Computed values

PBEsol predicts that the point defect Ta_{V} in Cu₃V₂O₈ (copper(II) orthovanadate) in P2₁/c (1 in 4) (remark: not the ground state; doubtful: the moment doesn't fit the electron count, so bands are partly filled on this k-mesh) has an electronic DOS in a window of about ±0.4 eV centered on the Fermi energy of 0.248 states/eV per atom, a spin polarisation in the vicinity of the Fermi level of -24.26 %, a total magnetic moment per cell of 5.727 μB and a largest atomic spin magnetic moment of 0.584 μB.
PBEsol predicts that the point defect Rh_{Fe} in L12 Fe₃Ge (1 in 24) has an electronic DOS in a window of about ±0.4 eV centered on the Fermi energy of 0.894 states/eV per atom, a spin polarisation in the vicinity of the Fermi level of -51.21 %, a total magnetic moment per cell of 48.58 μB and a largest atomic spin magnetic moment of 2.217 μB.
HSE06 gives the (10-10) surface of Cd2HgO3 in R-3m (4.9 Å film) a calculated band-gap energy of 0.00 eV.
LDA predicts that Sn substituting for Sb (site 2 of 6) in In3Ga5Sb8 in Pmm2 (1 in 16) has a calculated E_LUMO − E_HOMO of 0.000 eV.